Within r²SCAN, VAl3 in I4/mmm (D022 structure, in tension along [001], other stresses relaxed) (remark: run without spin, though a magnetic state lies lower at the highest stress) is found to have a lowest phonon frequency (over a small supercell's wavevectors without the translations, negative if imaginary, at 12.5% tensile strain) of 2.77 THz and a lowest phonon frequency (over a small supercell's wavevectors without the translations, negative if imaginary, at 15% tensile strain) of 2.18 THz.

titanium dioxide in No. 136 (rutile-type lattice, shear plane (010), shear direction [001], with relaxation of all other stresses) was studied in r²SCAN, where its lowest phonon frequency (over a small supercell's wavevectors without the translations, negative if imaginary, at 1.4% shear strain) equals 1.50 THz.

Within r²SCAN, aluminum arsenide in No. 216 (relaxed [100] tensile loading at a fixed hydrostatic pressure of 8 GPa, with the pressurized crystal as the stress and strain reference) is found to have a lowest phonon frequency (over a small supercell's wavevectors without the translations, negative if imaginary, at 17.5% tensile strain) of 1.87 THz and a lowest phonon frequency (over a small supercell's wavevectors without the translations, negative if imaginary, at 20% tensile strain) of 1.71 THz.

platinum dialuminide in No. 225 (fluorite, sheared on the (111) plane in the [-1-12] direction, all other stresses relaxed to zero) was studied in r²SCAN (remark: past the first instability in r2SCAN), where its lowest phonon frequency (over a small supercell's wavevectors without the translations, negative if imaginary, at 10.5% shear strain) equals -1.15 THz.

AlTi2C in No. 194 (MAX phase, tensile loading along [10-10] under uniaxial-stress conditions) was studied in r²SCAN (remark: past the first instability in r2SCAN), where its lowest phonon frequency (over a small supercell's wavevectors without the translations, negative if imaginary, at 15% tensile strain) equals -1.47 THz and its lowest phonon frequency (over a small supercell's wavevectors without the translations, negative if imaginary, at 17.5% tensile strain) equals -2.17 THz.

tantalum trialuminide in No. 139 (D0₂₂ type, tensile loading along [100] superimposed on 4 GPa hydrostatic pressure held fixed, remaining stresses relaxed, stress and strain referred to the pressurized reference state) was studied in r²SCAN, where its lowest phonon frequency (over a small supercell's wavevectors without the translations, negative if imaginary, at 10% tensile strain) equals 2.19 THz and its lowest phonon frequency (over a small supercell's wavevectors without the translations, negative if imaginary, at 12.5% tensile strain) equals 1.39 THz.